Within r²SCAN+rVV10, Ir2VO7 (P-1) is found to have a magnetization M of 0.0 μ_B/atom.
Within r²SCAN+rVV10, the (001) surface of LiSrCuSnSe4 (I-4) (remark: perhaps lowered by a distortion) is found to have a surface formation energy of 0.7 J/m^2.